compound & space group & system & method & remark & result & measured \\
\hline
Ni4InSb & P-6m2 & (11-20) surface, 4.2 Å film & GGA-PBE & doubtful: it includes the strain energy of another functional's geometry & surface energy per unit area 0.80 J m-2 & - \\
SnPtS4 & P2/m & sheet, 1 layer & GGA-PBE & - & IP 6.12 eV & - \\
MgNi2Ga & Fm-3m & (110) surface, 6.2 Å film & GGA-PBEsol & - & density of states within about 0.2 eV of the Fermi energy 0.581 states/eV per atom & - \\
GeSi2N4 & Imma & neutral Si vacancy (4-fold site), 56-atom cell & HSE & - & calculated maximum bandgap in the neighbourhood of the Fermi energy 1.577 eV; calculated energy separation between the highest filled and lowest empty states 0.448 eV; net spin magnetic moment per cell 4 μ_B; maximum spin magnetic moment on a single atom 0.533 μ_B & - \\
FeMnSe2 & P-4m2 & - & rev-vdW-DF2 & - & total magnetic moment per atom 0.74 μ_B/atom & - \\
Ga2S2Se & Imm2 & (100) surface, 3.7 Å film & DFT-LDA & doubtful: it includes the strain energy of another functional's geometry & surface energy per unit area 0.44 J m-2 & - \\
CoNiAl2 & P4/mmm & (110) surface, 6.1 Å film & GGA-PBE & - & work function Φ 4.80 eV & - \\
GeSSeSn & R3m & - & r²SCAN & - & me* 0.28 m_0 & - \\
GeSi4C5 & R3m & neutral Si-on-C antisite (site 3 of 5), 40-atom cell & PBE+D3(BJ) & - & calculated energy separation between the highest filled and lowest empty states 0.117 eV & - \\
C2HfSi & P63mc & (11-20) surface plane, 8.4 Å thick layer & HSE06@PBE & - & IP 4.02 eV & - \\
zinc-blende HfC & F-43m & (110) surface, 10.7 Å film & MACE-MPA-0+D3(BJ) (machine-learned potential) & - & surface energy per unit area 2.27 J m-2 & HfC (phase not stated): mean surface energy = 1.825 J/m² (1773 K, multiphase equilibrium) \\
Mg2TiSiO6 & R3 & - & GGA-PBE & - & calculated band gap 3.42 eV & - \\